DFT results

r2SCAN meta-GGA predicts that FeNi (space group Pmma, no. 51) has an average imaginary part of the interband relative permittivity (800–2500 nm) of 17.
r2SCAN meta-GGA gives Hf$_2$Ni$_2$Si$_3$ (space group Cmcm, no. 63) an average imaginary part of the interband relative permittivity (800–2500 nm) of 35.
r2SCAN meta-GGA predicts that Cu$_3$Ga$_5$Y$_2$ (space group Ibam, no. 72) has an average imaginary part of the interband relative permittivity (800–2500 nm) of 29.
r2SCAN meta-GGA predicts that Pd$_{12}$ScSn$_3$ (space group P4/mmm, no. 123) has an average imaginary part of the interband relative permittivity (800–2500 nm) of 45.
r2SCAN meta-GGA gives Al$_6$HfW (space group P4/mmm, no. 123) an average imaginary part of the interband relative permittivity (800–2500 nm) of 20.
r2SCAN meta-GGA predicts that IrRh$_3$Zr$_4$ (space group I4/mmm, no. 139) has an average imaginary part of the interband relative permittivity (800–2500 nm) of 29.
r2SCAN meta-GGA predicts that C$_3$InZr$_4$ (space group P6$_3$/mmc, no. 194) has an average imaginary part of the interband relative permittivity (800–2500 nm) of 24.
r2SCAN meta-GGA predicts that Au$_5$InZn$_2$ (space group Cmmm, no. 65) has an average imaginary part of the interband relative permittivity (800–2500 nm) of 38.
r2SCAN meta-GGA gives Hf$_6$Ir$_5$Rh (space group C2/m, no. 12) an average imaginary part of the interband relative permittivity (800–2500 nm) of 30.
r2SCAN meta-GGA predicts that Co$_2$GaMnN (space group P4/mmm, no. 123) has an average imaginary part of the interband relative permittivity (800–2500 nm) of 27.
r2SCAN meta-GGA predicts that CaScSn$_2$ (space group Amm2, no. 38) has an average imaginary part of the interband relative permittivity (800–2500 nm) of 17.
r2SCAN meta-GGA predicts that As$_4$ScY$_2$Zr (space group P2/m, no. 10) has an average imaginary part of the interband relative permittivity (800–2500 nm) of 5.1.
r2SCAN meta-GGA predicts that BaPdSnSi2 (space group I4mm) has an average imaginary part of the interband relative permittivity (800–2500 nm) of 24.
r2SCAN meta-GGA gives Ge$_3$Ir$_6$SiY (space group P$\bar{6}$m2, no. 187) an average imaginary part of the interband relative permittivity (800–2500 nm) of 27.
r2SCAN meta-GGA gives Ga$_2$IrTi$_3$ (space group C2/c, no. 15) an average imaginary part of the interband relative permittivity (800–2500 nm) of 40.
r2SCAN meta-GGA gives CuNiRh$_2$ (space group P4mm, no. 99) an average imaginary part of the interband relative permittivity (800–2500 nm) of 92.